* the aqueous conversion of [MoOF3(H2O)2] (distorted octahedral, doublet) to [MoOF3(H2O)] (square pyramidal, doublet), balanced by liquid water: LC-ωPBE-D3(BJ)/SMD//B3LYP-D4 with no outer waters (remark: not checked against measurements) standard Gibbs energy change at 25 °C 8.2 kJ/mol
* aqueous conversion of C10H16N2O8 (singlet, protonated at amine N ×2 and carboxyl O ×2) to C10H16N2O8 (singlet, closed by a hydrogen bond from an acidic OH to another of its oxygens, protonated at amine N ×2 and carboxyl O ×2), ligand, in any protonation state: ethylenediaminetetraacetate: ωB97M-V/SMD//B3LYP-D4 with no outer waters (remark: not checked against measurements) standard Gibbs energy change at 25 °C 3.5 kJ/mol